With r²SCAN, we obtain for near-interface O interstitial in SiO₂/Si(111) (depth 0.6 Å in Si (interface 1), bonded to 2 Si in charge state 0 and to 2 Si in charge state -2) (remark: one site in one model; shallow levels aren't counted) a q for all E_F within the Si band gap of 0.00 e.
With TASK, we obtain for a regular Si atom (as a self-trapping site) near the interface of HfO2/SiO2 on Si(110) (0.9 Å into the amorphous SiO2 from interface 2, the first interface of SiO2 with HfO2, at a site bonded to 4 O) (remark: one site in one model; shallow levels aren't counted) a q for all E_F within the Si band gap of 0.00 e.
Calculations on a Si dangling bond (backed by three Si, a centre of the Pb family) with added F near the interface of Si₂N₂O layer on Si(001) (0.9 Å on the silicon side of interface no. 1) with HSE06 (remark: one site in one model; shallow levels aren't counted; a lower structure may be missing) yield a q for all E_F within the Si band gap of 0.00 e.
With HISS, we obtain for Si on Hf's site near the interface of HfO2 on Si(001) (d = 3.6 Å into a-HfO₂ from interface #1, Si(001) (upper face)/HfO₂, site CN = 8 (to O)) (remark: one site in one model; shallow levels aren't counted; includes a wider rearrangement of the stack) a q for all E_F within the Si band gap of 0.00 e.
With TASK, we obtain for V_O near the Si₄O₅N₂/Si(001) interface (0.6 Å on the silicon side of interface no. 2) (remark: one site in one model; shallow levels aren't counted; a nearby site is lower; a lower state of another sort isn't counted) a q for all E_F within the Si band gap of 0.00 e.
With r²SCAN, we obtain for P-for-Si substitution near the Si₃N₄/Si(001) interface (1.2 Å on the silicon side of interface no. 1) (remark: one site in one model; shallow levels aren't counted) a q for all E_F within the Si band gap of 1 e.
Calculations on V_O near the Al₂O₃/Si(001) interface (0.5 Angstrom into the amorphous Al₂O₃ layer from interface 2, the lower Si(001) surface facing Al₂O₃, site bonded to 1 Al + 1 Si) with HSE06 (remark: one site in one model; shallow levels aren't counted) yield a q for all E_F within the Si band gap of 0.00 e.
Calculations on interstitial O near the interfaces of the ZrO₂/SiO₂ stack on Si(001) (2.3 Å into the amorphous SiO2 from interface 3, the second interface of SiO2 with ZrO2, bonded to 1 O + 1 Si at charge 0) with r²SCAN (remark: one site in one model; shallow levels aren't counted) yield a q for all E_F within the Si band gap of 0.00 e.